Crystal & Symmetry & Theory & Result \\
\hline
K2GdF5 & Pnma & r2SCAN & rms atomic displacement of potassium per Cartesian direction at 0 K 0.060 Å; rms atomic displacement of gadolinium per Cartesian direction at 0 K 0.035 Å; rms atomic displacement of fluorine per Cartesian direction at 0 K 0.068 Å \\
strontium bismuth oxide (Sr2Bi2O5) & P2_1/c & r2SCAN & rms atomic displacement of strontium per Cartesian direction at 0 K 0.043 Å; rms atomic displacement of bismuth per Cartesian direction at 0 K 0.032 Å; rms atomic displacement of oxygen per Cartesian direction at 0 K 0.065 Å \\
vanadium oxide (V2O3) & P-1 & r2SCAN+U & rms atomic displacement of vanadium per Cartesian direction at 0 K 0.038 Å; rms atomic displacement of oxygen per Cartesian direction at 0 K 0.053 Å \\
titanium oxide (Ti7O13) & P-1 & r2SCAN+U & rms atomic displacement of titanium per Cartesian direction at 0 K 0.040 Å; rms atomic displacement of oxygen per Cartesian direction at 0 K 0.054 Å \\
Y-Pt-Sn compound YPtSn & P-62m & r2SCAN & rms atomic displacement of yttrium per Cartesian direction at 0 K 0.039 Å; rms atomic displacement of platinum per Cartesian direction at 0 K 0.033 Å; rms atomic displacement of tin per Cartesian direction at 0 K 0.035 Å \\
rubidium gallium sulfide (RbGaS2) & C2/c & r2SCAN+rVV10 & rms atomic displacement of rubidium per Cartesian direction at 0 K 0.054 Å; rms atomic displacement of gallium per Cartesian direction at 0 K 0.044 Å; rms atomic displacement of sulfur per Cartesian direction at 0 K 0.056 Å \\
SnGe2Si & I-42d & r2SCAN & rms atomic displacement of tin per Cartesian direction at 0 K 0.038 Å; rms atomic displacement of germanium per Cartesian direction at 0 K 0.041 Å; rms atomic displacement of silicon per Cartesian direction at 0 K 0.049 Å \\
CaRu2P2 & I4/mmm & r2SCAN & rms atomic displacement of calcium per Cartesian direction at 0 K 0.051 Å; rms atomic displacement of ruthenium per Cartesian direction at 0 K 0.033 Å; rms atomic displacement of phosphorus per Cartesian direction at 0 K 0.045 Å \\
Cu3Au-type Zr3In & - & r2SCAN & rms atomic displacement of zirconium per Cartesian direction at 0 K 0.038 Å; rms atomic displacement of indium per Cartesian direction at 0 K 0.036 Å \\
ordered Mg0.75Zn0.25O & Cmmm & r2SCAN & rms atomic displacement of magnesium per Cartesian direction at 0 K 0.047 Å; rms atomic displacement of zinc per Cartesian direction at 0 K 0.040 Å; rms atomic displacement of oxygen per Cartesian direction at 0 K 0.052 Å \\
YOF & Pnma & r2SCAN & rms atomic displacement of yttrium per Cartesian direction at 0 K 0.034 Å; rms atomic displacement of oxygen per Cartesian direction at 0 K 0.053 Å; rms atomic displacement of fluorine per Cartesian direction at 0 K 0.065 Å \\
Ni(VO)2(PO4)2·4H2O & I4/m & r2SCAN+U & rms atomic displacement of nickel per Cartesian direction at 0 K 0.046 Å; rms atomic displacement of vanadium per Cartesian direction at 0 K 0.038 Å; rms atomic displacement of hydrogen per Cartesian direction at 0 K 0.139 Å; rms atomic displacement of phosphorus per Cartesian direction at 0 K 0.040 Å; rms atomic displacement of oxygen per Cartesian direction at 0 K 0.062 Å \\
Mo2TeSe3 & P3m1 & r2SCAN+rVV10 & rms atomic displacement of molybdenum per Cartesian direction at 0 K 0.032 Å; rms atomic displacement of tellurium per Cartesian direction at 0 K 0.033 Å; rms atomic displacement of selenium per Cartesian direction at 0 K 0.037 Å \\
calcium aluminum oxide (CaAl2O4) & P2_1/c & r2SCAN & rms atomic displacement of calcium per Cartesian direction at 0 K 0.051 Å; rms atomic displacement of aluminum per Cartesian direction at 0 K 0.044 Å; rms atomic displacement of oxygen per Cartesian direction at 0 K 0.058 Å \\
rhodonite (MnSiO3) & P-1 & r2SCAN+U & rms atomic displacement of manganese per Cartesian direction at 0 K 0.046 Å; rms atomic displacement of silicon per Cartesian direction at 0 K 0.042 Å; rms atomic displacement of oxygen per Cartesian direction at 0 K 0.058 Å \\
Mg7Si8O22(O2) & C2/m & r2SCAN & rms atomic displacement of magnesium per Cartesian direction at 0 K 0.051 Å; rms atomic displacement of silicon per Cartesian direction at 0 K 0.040 Å; rms atomic displacement of oxygen per Cartesian direction at 0 K 0.056 Å \\
Cu3MgScSe4 & P-43m & r2SCAN & rms atomic displacement of copper per Cartesian direction at 0 K 0.056 Å; rms atomic displacement of magnesium per Cartesian direction at 0 K 0.059 Å; rms atomic displacement of scandium per Cartesian direction at 0 K 0.044 Å; rms atomic displacement of selenium per Cartesian direction at 0 K 0.045 Å \\
lutetium indium oxide (LuInO3) & P6_3cm & r2SCAN & rms atomic displacement of lutetium per Cartesian direction at 0 K 0.030 Å; rms atomic displacement of indium per Cartesian direction at 0 K 0.032 Å; rms atomic displacement of oxygen per Cartesian direction at 0 K 0.054 Å \\
rubidium gold oxide (Rb5Au3O2) & Pbam & r2SCAN+rVV10 & rms atomic displacement of rubidium per Cartesian direction at 0 K 0.056 Å; rms atomic displacement of gold per Cartesian direction at 0 K 0.046 Å; rms atomic displacement of oxygen per Cartesian direction at 0 K 0.065 Å \\
Ni2GaSeS2 & P1 & r2SCAN & rms atomic displacement of nickel per Cartesian direction at 0 K 0.049 Å; rms atomic displacement of gallium per Cartesian direction at 0 K 0.044 Å; rms atomic displacement of selenium per Cartesian direction at 0 K 0.041 Å; rms atomic displacement of sulfur per Cartesian direction at 0 K 0.050 Å \\
Tl2SiS3 & P-1 & r2SCAN+rVV10 & rms atomic displacement of thallium per Cartesian direction at 0 K 0.048 Å; rms atomic displacement of silicon per Cartesian direction at 0 K 0.052 Å; rms atomic displacement of sulfur per Cartesian direction at 0 K 0.061 Å \\
scandium copper silicide (Sc3Cu4Si4) & Immm & r2SCAN & rms atomic displacement of scandium per Cartesian direction at 0 K 0.044 Å; rms atomic displacement of copper per Cartesian direction at 0 K 0.043 Å; rms atomic displacement of silicon per Cartesian direction at 0 K 0.047 Å \\
copper iron tin sulfide (Cu2FeSnS4) & I-42m & r2SCAN & rms atomic displacement of copper per Cartesian direction at 0 K 0.053 Å; rms atomic displacement of iron per Cartesian direction at 0 K 0.048 Å; rms atomic displacement of tin per Cartesian direction at 0 K 0.039 Å; rms atomic displacement of sulfur per Cartesian direction at 0 K 0.051 Å \\
Cs2PdI2Cl4 & I4/mmm & r2SCAN+rVV10 & rms atomic displacement of cesium per Cartesian direction at 0 K 0.052 Å; rms atomic displacement of palladium per Cartesian direction at 0 K 0.042 Å; rms atomic displacement of iodine per Cartesian direction at 0 K 0.048 Å; rms atomic displacement of chlorine per Cartesian direction at 0 K 0.064 Å \\
Li3Al(BO3)2 & P-1 & r2SCAN & rms atomic displacement of lithium per Cartesian direction at 0 K 0.082 Å; rms atomic displacement of aluminum per Cartesian direction at 0 K 0.046 Å; rms atomic displacement of boron per Cartesian direction at 0 K 0.053 Å; rms atomic displacement of oxygen per Cartesian direction at 0 K 0.058 Å \\
BaNb2O3(PO4)2 & R-3c & r2SCAN & rms atomic displacement of barium per Cartesian direction at 0 K 0.042 Å; rms atomic displacement of niobium per Cartesian direction at 0 K 0.034 Å; rms atomic displacement of phosphorus per Cartesian direction at 0 K 0.040 Å; rms atomic displacement of oxygen per Cartesian direction at 0 K 0.061 Å \\
rhombohedral NdOF & - & r2SCAN & rms atomic displacement of neodymium per Cartesian direction at 0 K 0.031 Å; rms atomic displacement of oxygen per Cartesian direction at 0 K 0.054 Å; rms atomic displacement of fluorine per Cartesian direction at 0 K 0.060 Å \\
4H-NbSe2 & P-6m2 & r2SCAN+rVV10 & rms atomic displacement of niobium per Cartesian direction at 0 K 0.037 Å; rms atomic displacement of selenium per Cartesian direction at 0 K 0.039 Å \\
AgCu2PSe4 & I-42m & r2SCAN & rms atomic displacement of silver per Cartesian direction at 0 K 0.055 Å; rms atomic displacement of copper per Cartesian direction at 0 K 0.056 Å; rms atomic displacement of phosphorus per Cartesian direction at 0 K 0.048 Å; rms atomic displacement of selenium per Cartesian direction at 0 K 0.045 Å \\
CuBC4N4 & P-43m & r2SCAN & rms atomic displacement of copper per Cartesian direction at 0 K 0.056 Å; rms atomic displacement of boron per Cartesian direction at 0 K 0.063 Å; rms atomic displacement of carbon per Cartesian direction at 0 K 0.073 Å; rms atomic displacement of nitrogen per Cartesian direction at 0 K 0.081 Å \\
verneite (Na2Ca3Al2F14) & - & r2SCAN & rms atomic displacement of sodium per Cartesian direction at 0 K 0.076 Å; rms atomic displacement of calcium per Cartesian direction at 0 K 0.047 Å; rms atomic displacement of aluminum per Cartesian direction at 0 K 0.045 Å; rms atomic displacement of fluorine per Cartesian direction at 0 K 0.063 Å \\
Sr-Ag compound SrAg5 & P6/mmm & r2SCAN & rms atomic displacement of strontium per Cartesian direction at 0 K 0.051 Å; rms atomic displacement of silver per Cartesian direction at 0 K 0.044 Å \\